Formula  Space group  Theory  Longitudinal speed of sound in a polycrystal [km/s]  Transverse speed of sound in a polycrystal [km/s]  Elastic Debye temperature [K]  expt.
rock salt titanium mononitride  -  PET-OMAD-S (machine-learned potential)  9.565  5.488  863.6  longitudinal speed of sound 9.4 km/s (Brillouin scattering), transverse speed of sound 5.72 km/s (Brillouin scattering), Debye temperature 636 K (B1, calorimetric, computed per mole of metal atoms only, low-temperature specific heat)
rock salt titanium monocarbide  Fm-3m, no. 225  MACE-MPA-0 (machine-learned potential)  10.57  6.458  980.1  longitudinal speed of sound 10.09 km/s (ceramic, 96% dense, pulse-echo ultrasonic), transverse speed of sound 6.1 km/s (ceramic, 96% dense, pulse-echo ultrasonic), Debye temperature 935 K (300 K)
rock-salt LaAs  Fm-3m  DFT-r2SCAN  4.642  2.718  289.5  -
cubic Re3SnC  Pm-3m, no. 221  PET-OMat-S (machine-learned potential)  4.791  2.051  283.7  -
cubic Sc3GaSi  Pm-3m, no. 221  DFT-PBE  5.954  3.533  401.1  -
YHg  R-3m  DFT-PBEsol  3.222  1.622  180.9  -
cubic Lu2CdS4  Fd-3m, no. 227  DFT-PBEsol  4.217  2.026  236.9  -
cubic CdHg3Te4  P-43m, no. 215  PET-MAD-S 1.6 (machine-learned potential)  2.613  1.070  109.8  -